Computed values

Formula	Space group	Method	Mean spacing of the layers [Å]
VPdTe4	Cm	rVV10	6.243
TiSn2Pt2Se10	C2/m	r2SCAN+D3(BJ)	5.923